We ran RPBE at r2SCAN's lattice on a sodium-on-gallium substitution in wurtzite GaN (Cs configuration, almost trigonal C3v, q = 0) and found that its mean Na–N distance (defect Na to 4 N neighbours) is 2.196 Å.